Simulation summary

With r2SCAN, we obtain for an ordered alloy with Ge on 1 of 8 Al sites in AlN (P63mc) (wurtzite structure, neutral Al7GeN8 cell of symmetry P3m1, in shear on (10-10) along [-12-10], other stresses relaxed) (remark: run without spin, though a magnetic state lies lower at the highest stress) a length of the most stretched Al–N bond at 0% shear strain of 1.879 Å, a length of the most stretched Al–N bond at 1.4% shear strain of 1.899 Å, a length of the most stretched Al–N bond at 2.4% shear strain of 1.907 Å, a length of the most stretched Al–N bond at 3.5% shear strain of 1.914 Å, a length of the most stretched Al–N bond at 7% shear strain of 1.932 Å and a length of the most stretched Al–N bond at 10.5% shear strain of 1.945 Å.
With a collision-limit estimate on PBE0-D3(BJ) with Lindemann falloff, we obtain for the gas-phase reaction AlH2(Me-amd) → AlH2(CH3NC(CH3)NCH2) + H (Me-amd: N,N'-dimethylacetamidinate) (remark: not checked against measurements) a log10 of the upper limit to the rate constant in s⁻¹ at 300 °C in 100 Pa of N$_{2}$ of -15.4.
With ωB97M-V//r2SCAN+rVV10, we obtain for MoO2Cl2 adsorbed on a full inhibitor layer of hexamethyldisilazane (bound by SiMe3(NHSiMe3) + H* → SiC3H9* + SiC3H11N; 2.8 per nm²), less one molecule per cell, on non-crystalline SiO$_{2}$ with 4.1 surface OH groups per square nanometer (in-plane cell area 1.45 nm²) (remark: not checked against measurements; one patch of a glass that a learned potential made; the slab has a lower form) a molecular adsorption energy (negative if bound) of -0.55 eV.
Calculations on the gas-phase reaction Ta(iPr)F4 → TaHF4 + propene with PBE0-D3(BJ) yield a magnitude of the imaginary frequency at the transition state of 458 cm-1, a d$_{TS}$(C-H), breaking bond of 1.629 Å, a d$_{TS}$(Ta-C), breaking bond of 2.441 Å and a r‡(Ta···H), forming of 1.807 Å.